DFT results

* MoTe2, two-dimensional crystal: LDA calculated band gap 1.2 eV